DFT results

| crystal | symmetry | system | theory | remark | result |
|---|---|---|---|---|---|
| gas-phase reaction IrCp(CO)(NH3) → IrCp(NH3) + CO | - | - | ωB97M(2)//PBE0-D3(BJ) | not checked against measurements | bond dissociation enthalpy, ΔH_298 286.0 kJ/mol |
| gaseous Mo(CO)5(py) | - | py: pyridine | PBE0-D3(BJ) | - | dipole moment μ 7.64 D; HOMO eigenvalue -6.15 eV; calculated E_gap (HOMO-LUMO) 4.10 eV; E_ZPVE 348.7 kJ/mol; molar entropy under standard conditions of pressure, 298 K 555 J/(mol K); strongest IR band position (harmonic) 2053 cm-1 |
| dissociation of adsorbed SiClI into SiI* and Cl* on Si-terminated t-WSi2(112) (tetragonal) | - | - | r2SCAN+rVV10//rev-vdW-DF2 | the same calculation in rev-vdW-DF2 missed its lab check | activation barrier relative to the adsorbed reactant 0.36 eV |
| boron-doped Hf0.5Zr0.5O2, antipolar orthorhombic phase (Pbca), 12.5% of cation sites doped, 3.12% of oxygen sites vacant as compensation | - | σ = 0, single SQS configuration, Hf14Zr14B4O62 | LDA | not checked against measurements | calculated band gap (counting any defect levels) 3.6 eV |
| decomposition of the AlH adsorbate to Al and H adatoms on tungsten (110) | - | - | harmonic transition-state theory on optB88-vdW//rev-vdW-DF2 | the same calculation in rev-vdW-DF2 missed its lab check on barriers | 200 °C forward rate constant, log10(k/s⁻¹) 12.4; 300 °C forward rate constant, log10(k/s⁻¹) 12.5; 400 °C forward rate constant, log10(k/s⁻¹) 12.5; log10 of the reverse rate constant in s⁻¹ at 300 °C, per site at unit coverages 10.2 |
| Al | Fm-3m, No. 225 | unsupported (100) film with a thickness of 0.8 nm, made, 4 monolayers | RPBE on rescaled r2SCAN geometries | this method missed its lab check on elements' work functions | workfunction ϕ 4.22 eV |
| amorphous In-Ga oxide (In:Ga = 3:1) | - | O atom (bonded to 2 In and 1 Ga; to 3 In and 1 Ga without the defect; 3.07 Å from the defect) at an O vacancy holding one H (charge -1; as H on metal; the missing O was bonded to 2 In and 1 Ga; nearest metals In at 2.0 Å, In at 2.0 Å, In at 3.4 Å, In at 3.4 Å and In at 3.5 Å) | r2SCAN | such values missed their lab check; a learned potential made the glass; metals trap two of the electrons, and in HSE06 such forms are almost never as stable as charge +1 | ¹⁷O quadrupolar coupling constant C_Q 4.12 MHz; quadrupole asymmetry parameter η 0.47 |
| gas-phase dissociative ionization e⁻ + SeH(NHMe) → Se(NHMe)⁺ + H + 2 e⁻ | - | - | ωB97M-V//ωB97X-D3(BJ) | not checked against measurements | 0 K thermochemical limit for the reaction 10.83 eV |
| Si–N bond rupture upon H3PO4 attack on the silicon nitride model compound Si(NH2)2(OH)-NHSiH3 in aqueous media | - | 3 extra explicit H2O, [etchant] = 1 M, associative pathway | PBE0-D3(BJ)/SMD//B3LYP-D4 | this method missed its lab check | ΔG of the product complex vs. separated reactants (25 °C) -93.4 kJ/mol |
| dimerized Si0.5Ge0.5(100)-(2×1) with all dimer atoms singly capped by hydrogen | - | etch step (*Ge)(*GeH)(*Si)Si(OH) + H2O(g) + H2O(g) → (*GeH)(*Si)Si(OH)2 + *GeH + H2O(g) (H2O breaking the Si-Ge back bond, with a second H2O as the proton's relay), reacting Si initially bonded to O (1.66 Å), Si (2.36 Å), Ge (2.40 Å) and Ge (2.47 Å), breaking the 2.40 Å bond, cell area 1.22 nm² | transition-state theory on HSE06-D3(BJ)//r2SCAN+rVV10 with a ωB97M-V cluster correction | r2SCAN+rVV10 missed its lab check on barriers; one random arrangement of the alloy | log₁₀ of the surface reaction rate constant k (s⁻¹) from the adsorbed state at 25 °C -15.5; log₁₀ of the surface reaction rate constant k (s⁻¹) from the adsorbed state at 250 °C -4.3; log₁₀ of the surface reaction rate constant k (s⁻¹) from the adsorbed state at 600 °C 1.7 |
| the reaction Al(CH3)Cl2* → Al(CH3)Cl* + Cl* on Al/Ni-terminated NiAl(110) | - | - | rev-vdW-DF2 | this method missed its lab check | activation barrier relative to the adsorbed reactant 0.37 eV; saddle-point energy with respect to the gaseous reactant -1.17 eV |
| splitting of surface-bound HCOOH into surface-bound CHOH and O on the molybdenum (110) surface already carrying 2.3 cyclopentadienyl ligands per square nanometer | - | lateral cell area: 1.75 nm² | harmonic transition-state theory on optB88-vdW//rev-vdW-DF2 | the same calculation in rev-vdW-DF2 missed its lab check on clean surfaces' barriers; the barrier may be too high, as the path starts above the reactants' lowest state | 200 °C forward rate constant, log10(k/s⁻¹) 8.6; 300 °C forward rate constant, log10(k/s⁻¹) 9.4; 400 °C forward rate constant, log10(k/s⁻¹) 9.9; log10 of the reverse rate constant in s⁻¹ at 300 °C, per site at unit coverages -2.4 |
| the reactant complex of the gas-phase reaction HN(CH3)2 + Si(OCH3)(OSiH3)3 → Si(OH)(OSiH3)3 + N(CH3)3 | - | singlet; second reactant: a molecular model of a methoxy group; surface modeled: silica | ωB97X-D3(BJ) | - | C–N distance (bond formed in the reaction) 4.04 angstrom; Mayer bond index of the C-N bond that the reaction creates 0.00 |
| gaseous Ba(hfac)2 | - | hfac: hexafluoroacetylacetonato | PBE0-D3(BJ) | - | dipole moment μ 0.04 D; HOMO eigenvalue -7.78 eV; calculated E_gap (HOMO-LUMO) 5.00 eV; E_ZPVE 347.6 kJ/mol; molar entropy under standard conditions of pressure, 298 K 757 J/(mol K); strongest IR band position (harmonic) 1708 cm-1 |
| substitutional Zn at a site 2.1 Å below the Ru(0001) surface | - | - | rev-vdW-DF2 | - | height of Zn relative to the top atomic plane of the clean surface -2.09 angstrom; shift of Zn from its lattice site 0.03 angstrom; distance between Zn and the closest Ru atom 2.63 angstrom; Bader net atomic charge Q(Zn) 0.32 e; maximal displacement magnitude among host atoms 0.03 angstrom |
| bond cleavage in (CH3)3CN* yielding CH3C(CH3)N* and CH3* on a hexagonal MoSi2(10-11) surface terminated by Si atoms | - | - | RPBE//rev-vdW-DF2 | - | activation barrier relative to the adsorbed reactant 1.98 eV |
| nitrogen incorporated in place of oxygen in an amorphous oxide of In, Ga and Zn in the atomic ratio 5:1:6 | - | Fermi energy set to the CBM, with respect to ½N2 and ½O2 | r2SCAN | a learned potential made the glass; not checked against measurements, and a related check on crystals missed | formation energy standard deviation among defect sites, charge +1 0.44 eV; formation energy standard deviation among defect sites, charge -1 0.28 eV |
| aqueous Ti-O scission with H3PO4 as the etching species (Ti(OH)2F-OTi(OH)3 cluster for TiO2) | - | microsolvated by 3 extra waters, 1 mol/L etchant, metal binds the entering ligand first | ωB97M-V/SMD//B3LYP-D4 | this method missed its lab check; includes the metal's uptake of water; the metal may hold too few waters; forms with a further bridge, which can be much lower, were left out | free energy of the pre-reaction complex with respect to the isolated reactants at 25 °C 8.5 kJ/mol; Gibbs free energy of the first transition state (Ti-O bond formation) relative to the separated reactants at 25 °C 10.2 kJ/mol; Gibbs free energy at 25 °C of intermediate Int1 (after the metal binds a new ligand other than water, before bond cleavage) referenced to the infinitely separated reactants -25.6 kJ/mol; ΔG(separated reactants → TS2) at 25 °C (H transfer) 1.7 kJ/mol; Gibbs energy of the 2nd intermediate with respect to the infinitely separated reactants at 25 °C (bond retained, new group other than water coordinated to the metal) -14.1 kJ/mol; ΔG of the product complex vs. separated reactants (25 °C) 12.9 kJ/mol |
| fluorite CaF2 | - | interstitial Ta | r2SCAN | this charge state isn't settled | Ta–F nearest-neighbour bond length for charge +5 1.99 angstrom; Ta–F nearest-neighbour bond length for charge +4 2.04 angstrom; Ta–F nearest-neighbour bond length for charge +3 2.16 angstrom; Ta–F nearest-neighbour bond length for charge +2 2.22 angstrom; Ta–F nearest-neighbour bond length for charge +1 2.28 angstrom; Ta–F nearest-neighbour bond length for charge 0 2.10 angstrom |
| Ir | Fm-3m, No. 225 | interstitial F, HF and H2 partial pressures of 1 bar each, compound formation neglected | r2SCAN+rVV10 on rescaled r2SCAN geometries | not checked against measurements | common logarithm of the equilibrium F-to-host atom ratio in solid solution at 100 °C -97.5; common logarithm of the equilibrium F-to-host atom ratio in solid solution at 400 °C -56.2; common logarithm of the equilibrium F-to-host atom ratio in solid solution at 800 °C -36.9 |
| aqueous cleavage of the Si-O bond of SiF3-OAs(OH)2 (a cluster model of arsenic-doped oxide) by acid hydrolysis with H3O⁺ | - | 3 extra explicit H2O, [etchant] = 1 M, associative pathway | ωB97M-V/SMD//B3LYP-D4 | this method missed its lab check; probably too high, as the hydronium must stay beside the bond | free energy of the pre-reaction complex with respect to the isolated reactants at 25 °C 36.1 kJ/mol; Gibbs free energy of the first transition state (Si-O bond formation) relative to the separated reactants at 25 °C 47.1 kJ/mol; Gibbs free energy of the first intermediate (adduct) relative to the separated reactants at 25 °C 39.5 kJ/mol; ΔG(separated reactants → TS2) at 25 °C (H transfer) 59.1 kJ/mol; Gibbs free energy change from the separated reactants to the second intermediate, an adduct, at 25 °C 54.1 kJ/mol; G_rel of the 3rd intermediate (adduct, T = 25 °C, zero at isolated reactants) 44.0 kJ/mol |
| rearranged amorphous Si3N4 with NH2 and NH groups | - | one impact of a neutral 15 eV Ar atom, incidence: normal, impact parameters: 1.12 Å (N, 4.2 Å deep) and 0.41 Å (Si, 5.2 Å deep), slab temperature: 0 K, depth origin: topmost host atom, positive downward | r2SCAN molecular dynamics | the total energy wasn't well conserved; one trajectory, not a mean; a learned potential made the glass | lattice kinetic energy of the slab at time 1.3 fs 0.00 eV; lattice kinetic energy of the slab at time 8.8 fs 0.00 eV; lattice kinetic energy of the slab at time 16.3 fs 0.01 eV; lattice kinetic energy of the slab at time 23.8 fs 0.05 eV; lattice kinetic energy of the slab at time 31.3 fs 0.08 eV; lattice kinetic energy of the slab at time 38.8 fs 0.14 eV |
| amorphous multicomponent oxide with In, Ga and Zn cations in a mole ratio of 1:1:4 | - | pristine | r2SCAN | such values missed their lab check; a learned potential made the glass | ¹⁷O C_Q magnitude averaged over sites and over 4 quenched models 3.06 MHz; minimum over 4 quenched structures of the average absolute quadrupolar coupling C_Q for ¹⁷O 2.97 MHz; mean absolute C_Q(¹⁷O), max. of 4 quenched samples 3.11 MHz; scatter (1σ) of the mean size of the quadrupole coupling C_Q of ¹⁷O (over 4 quenched samples) 0.06 MHz; mean size of the quadrupole coupling C_Q of ⁶⁷Zn (mean over 4 quenched samples) 19.8 MHz; mean size of the quadrupole coupling C_Q of ⁶⁷Zn (lowest of 4 quenched samples) 18.3 MHz |
| dissociative electron capture by gaseous Os(OH)3 to form the Os(OH)2⁻ anion and neutral OH | - | - | CCSD(T)//ωB97X-D3(BJ) | not checked against measurements | 0 K thermochemical limit for the reaction 1.85 eV |